compound  symmetry  case  method  calculated electronic band gap [eV]
Hg4 Mg1 Se1 Te4  Imm2  (100)-oriented surface, t_film = 6.8 Å  AM05  1.14